DFT results

Within r²SCAN+U with the gap of HSE06, with independent particles, Rh3IrW2O12 (Cmm2) is found to have a thin-film extinction coefficient (k) at λ = 365 nm of 1.94 and a film refractive index at 365 nm of 2.60.

Within DFT-r2SCAN, the (010) surface of zinc gallium oxide Zn2Ga2O5 (Imm2) is found to have a surface energy γ of 0.9 J/m2.

Within r²SCAN+rVV10, Li2Sr2Ca2Ge2Te4Se3 (R-3m) is found to have a formation energy per atom of -1.4 eV atom⁻¹.

BeSiO3 (Ibam) was studied in DFT-HSE06, where its formation energy per atom equals -2.9 eV atom⁻¹.

the barium sulfide BaS8 (P2/c) was studied in DFT-r2SCAN, where its density equals 2.59 g/cm3, its energy above the lowest-energy combination of other phases equals 43 meV atom⁻¹ and its E_coh equals 3.38 eV atom⁻¹.

Within AMSET without the carriers' screening of phonons (r²SCAN's bands fitted to HSE06's, with spin-orbit coupling), Ag2ZnTiTe4 (I-42m) (temperature: 600, bands: hse06, carriers: holes, doping: 19) is found to have a hole mobility at 600 K (AMSET) of 15 cm²/(V s), an AMSET hole mobility along the second-best axis at 600 K of 22 cm²/(V s), a polar optical phonon (POP) fraction of intrinsic hole scattering at 600 K of 92 %, a polar optical phonon scattering rate of holes in the pure crystal at 600 K of 124.3 per ps, a μh (p = 10¹⁹ cm⁻³, 600 K, AMSET) of 13 cm²/(V s) and an AMSET electrical conductivity at 600 K for a hole concentration of 10¹⁹ cm⁻³ of 21 S/cm.

ordered In0.25Al0.75Sb (P-43m) was studied in Boltzmann equation in r²SCAN+rVV10, where its ratio of coherence conductivity κc to total lattice thermal conductivity κL at 300 K (BTE with the r2SCAN functional) equals 0.64 %, its r2SCAN Boltzmann-transport lattice thermal conductivity anisotropy (highest/lowest direction) at 300 K equals 1.00, its smallest eigenvalue of the κL tensor at 300 K (r2SCAN-BTE) equals 20.96 W/(m·K), its r2SCAN Boltzmann-equation mean phonon linewidth relative to frequency at 300 K equals 0.35 % and its average lattice thermal conductivity at 300 K (r2SCAN+rVV10) equals 21.0 W/(m·K).

orthorhombic perovskite NdRuO3 was studied in DFT-r2SCAN, where its volume per atom equals 12 Å3/atom.

ordered Zr0.25Ti0.75O2 (P2) was studied in DFT-HSE06, where its theoretical electronic band gap equals 4.4 eV.

ordered CaTe0.5Se0.5 (R-3m) was studied in DFT-HSE06, where its theoretical minimum direct band gap equals 3.28 eV.

Within DFT-PBEsol, the Fe-Co compound FeCo3 (Pm-3m) is found to have a phonon-limited electrical resistivity at 300 K in the lowest-resistivity direction of 2.55 μΩ-cm, an average phonon-limited current spin polarization of 89 %, an abs(mean current spin polarization), e–ph scattering only of 89 % and a phonon-limited current spin polarization P, maximized over direction of 89 %.

Within G0W0@r²SCAN, with the vacuum from r²SCAN, the (100) surface of HfNbO3N (P21) is found to have an E_vac − E_VBM at the G0W0 level of 7.94 eV and a G0W0 electron affinity of 4.22 eV.

Within Boltzmann equation in PET-MAD, on a structure that the potential relaxed and DFT didn't, CaPt3O6 (Cmmm) (temperature: 300) is found to have a relative weight of the Wigner coherence term in κ_lat at 300 K (BTE with an ML interatomic potential) of 0.49 %, a 4ph share of the total scattering rate of heat-carrying phonons at 300 K (phonon BTE with an ML potential) of 4.1 %, a MLIP-BTE mean free path Λ50 at 50% thermal conductivity accumulation at 300 K of 176.3 nm, an a-axis lattice thermal conductivity at 300 K (BTE, machine-learned potential) of 45.79 W/(m·K), a κ_lat along the b axis at 300 K from the phonon Boltzmann equation with a machine-learned potential of 34.29 W/(m·K) and a lattice contribution to the c-axis thermal conductivity at 300 K from Boltzmann transport theory with a machine learning potential (MLP) of 53.92 W/(m·K).

Within DFT-r2SCAN, the lutetium zirconium titanium nitride Lu5Zr2TiN8 (R-3m) is found to have a net spin moment of 0.0 Bohr magnetons per atom.

Within DFT-PBEsol, the (101) surface of TiPdPb (Pnma) is found to have a surface energy γ of 1.4 J/m2.

the Cu-Ag-Sn compound Cu4AgSn (F-43m) was studied in DFT-r2SCAN, where its net spin moment equals 0.0 Bohr magnetons per atom.

the indium titanium sulfide InTiS2 (P6_3/mmc) was studied in DFT-r2SCAN, where its density equals 4.54 g/cm3, its energy above the lowest-energy combination of other phases equals 55 meV atom⁻¹, its E_coh equals 4.40 eV atom⁻¹ and its D(EF) equals 0.57 per eV per atom.

ordered Ba0.5Ca0.5Ag5 (P6/mmm) was studied in DFT-r2SCAN, where its line resistivity at 8 nm linewidth and 300 K (square cross-section, r2SCAN) equals 16.4 μΩ-cm.

the Nb-Au-In compound Nb8AuIn (Cmmm) was studied in DFT-r2SCAN, where its density equals 9.58 g/cm3, its energy above the lowest-energy combination of other phases equals 72 meV atom⁻¹, its E_coh equals 5.75 eV atom⁻¹ and its D(EF) equals 1.04 per eV per atom.

K2Cd3Te4 (Ibam) was studied in DFT-r2SCAN, where its theoretical minimum direct band gap equals 1.96 eV.

Within DFT-r2SCAN, the vanadium tungsten silicide V5WSi2 (P-4) is found to have a volume per atom of 14 Å3/atom.

Within DFT-PBEsol, LiMg6B2 (P-6m2) is found to have a volume per atom of 17 Å3/atom.

Within r²SCAN+rVV10, PtSiS (Pbca) is found to have a shear modulus μ of 84 GPa and a Young's modulus of 213 GPa.

Within vdW-DF-cx, ZrGeSb (P4/nmm) is found to have a net spin moment of 0.0 Bohr magnetons per atom.

Within DFT-HSE06, the lanthanum actinium aluminum oxide LaAc3Al4O12 (P4/mmm) is found to have a net spin moment of 0.0 Bohr magnetons per atom.

Within DFT-r2SCAN, the (0001) Sc2BeBSe surface (P-6m2) is found to have a work function Φ of 4.9 eV.

Li6MgHf4Ir4Sn5 (I-4) was studied in DFT-r2SCAN, where its shear modulus μ equals 64 GPa and its Young's modulus equals 163 GPa.

the Co-Ni-Be compound CoNiBe2 (P4/mmm) was studied in phonons alone in r²SCAN, at 300 K, where its mean free path of conduction electrons at 300 K with the r2SCAN meta-GGA equals 15.7 nm.

Within r²SCAN+rVV10, from the optical spectrum, Na2H (Ibam) is found to have a plasma frequency of the conduction electrons of 2.92 eV.

Within HSEsol, stannite Ag2ZnSiSe4 is found to have a net spin moment of 0.0 Bohr magnetons per atom.

CaPb3TeS3 (Pm-3m) was studied in DFT-r2SCAN, where its density equals 6.48 g/cm3, its energy above the lowest-energy combination of other phases equals 112 meV atom⁻¹ and its E_coh equals 3.67 eV atom⁻¹.

Within DFT-r2SCAN, ZrNi2B2C (P4/nmm) (remark: the magnetic order is undecided) is found to have a maximum magnetic moment on an individual atom of 0.27 Bohr magnetons, a Js of 0.00 T, a spin polarization ratio at the Fermi energy (absolute value) of 0.00 % and an energy gain of the FM state over the most stable alternative spin configuration of -1.2 meV per magnetic atom.